- Zn3AuMg2 in R-3m: DFT (r2SCAN) cell volume per atom 16.5 Å³/atom
- V2Ti4C3N3 in P3m1: r²SCAN+rVV10 electronic DOS in a window of about ±0.4 eV centered on the Fermi energy 0.508 states/eV per atom, spin polarisation in the vicinity of the Fermi level 23.97 %, maximum site-projected spin moment 0.614 Bohr magnetons
- Co3NbSi5 in I-4m2: r²SCAN+rVV10 cell volume per atom 13.3 Å³/atom
- Co4Ni3Pd in P-6m2: rSCAN computed band-gap energy 0.00 eV
- MgGeP2 in I-42d: PBEsol+D3 computed minimum direct band gap 1.245 eV [measured: MgGeP2 (sphalerite, F-43m): band gap 2.0 eV]
- EuHCl in P4/nmm, -1% uniaxial strain along [110]: PBE0 magnetic moment per atom 2.33 μB/atom
- Ga3Al3P4N2 in P3m1, -3.6% biaxial strain in the (11-20) plane: hybrid DFT (HSE06) cell volume per atom 16.1 Å³/atom
- NbLaPb2O6 in C2/m: MACE-MPA-0 (machine-learned potential) cell volume per atom 15.9 Å³/atom
- ordered Cd0.5Mg0.5Se in Cmc2_1: GLLB-SC computed minimum direct band gap 1.572 eV
- PdZrSc2 in P4/mmm: MS0 cell volume per atom 20.9 Å³/atom
- C9H9NO2 in P-1, (001)-plane biaxial strain: +2.4%: HSE06+D3 computed minimum direct band gap 4.155 eV, energy relative to the unstrained structure 0.304 meV atom⁻¹, direction-averaged in-plane stress σip (positive for tension) 0.461 GPa
- Ga2Pu in P6/mmm, (11-20)-plane biaxial strain: +2.25%: DFT (r2SCAN) computed band-gap energy 0.00 eV
- AlCu8 in I4/mmm: DFT (r2SCAN) B0 157 GPa
- NiAlGe in F-43m: DFT (r2SCAN) a 5.587 Å, density 6.028 g/cc, mean nearest-neighbour (NN) spacing 2.419 Å
- SO2Cl2 in Fdd2, at 2 GPa: rev-vdW-DF2 (remark: doubtful: it relaxed to a cell whose proportions differ from the given one's by over 8%) cell volume per atom 18.5 Å³/atom
- VNiAs in Pnma: DFT (PBEsol) enthalpy of formation -0.47 eV atom⁻¹